trisodium phosphate (I4̄2m, #121), in the Na₃VO₄ lattice; DFT (LDA) (remark: doubtful); directionally averaged hole effective mass (harmonic mean): 5.284 m₀
Cd₆S₂SeTe₃ (Cm, #8); PET-MAD-S 1.6 (machine-learned potential); lowest zone-center optical phonon frequency (negative if imaginary): 26.81 cm^-1
ordered Sn₀.₂₅Si₀.₇₅ (R3m, #160); PET-MAD-S 1.6 (machine-learned potential); ΔEf: 0.14 eV atom⁻¹
TiV₂NbO₈ (C2/m, #12), (010) plane strained biaxially by +2.4%, remaining dimensions unchanged; DFT-PBE; total magnetic moment per atom: 0.25 μB/atom
AuAg₉InGe (Pm, #6), in the AuAg₉InSn lattice; DFT-PBEsol; mean nearest-neighbour distance: 2.885 Å; ⟨d⟩ from the Ge site to its 12 NNs: 2.905 Å
HfSnS₂Se₂, 2D form; PET-MAD-S 1.6 (machine-learned potential); ΔEf: -1.04 eV atom⁻¹
PtNiSi (F-43m); DFT-PBEsol; mean density of states in a window of roughly ±0.2 eV centred on EF: 0.593 states/eV per atom; Fermi-surface average of vF: 6.796 10⁵ m/s
CoPtCuNi (P4mm, #99), in the CoPtPdNi lattice; DFT-PBE; theoretical band gap Eg: 0.00 eV
MgZn₂S₂Se (P3m1, #156), under 4 GPa; DFT-PBE; lattice constant a: 3.897 Å; c: 9.572 Å; crystallographic density Dx: 3.932 g cm⁻³; mean nearest-neighbour distance: 2.347 Å; min. Se–1NN distance: 2.416 Å; maximum first-shell Se–neighbour separation r_max: 2.539 Å
PbAl₂S₄ (Cccm, #66), -2% (001) biaxial strain; DFT-PBEsol; volume: 21.9 A^3/atom
Si7C9 (Pmm2); r2SCAN+rVV10; mean density of states in a window of roughly ±0.4 eV centred on EF: 0.052 states/eV per atom
SiZr2NbO8 (P-4m2); DFT-PBEsol; ΔEf: -2.83 eV atom⁻¹
Ti2MoCN2 (P3m1); PET-MAD-S 1.6 (machine-learned potential); volume: 9.9 A^3/atom
Ti₂CSn MAX phase, +0.8% (0001) biaxial strain; PET-MAD-S 1.6 (machine-learned potential); volume: 15.2 A^3/atom
Mo2SSe3 (P-6m2), +0.75% biaxial strain in the (0001) plane; PET-MAD-S 1.6+D3(BJ) (machine-learned potential); volume: 20.2 A^3/atom
ordered CaCl₁.₅Br₀.₅ (P3m1, #156); r2SCAN+D3(BJ); volume: 28.6 A^3/atom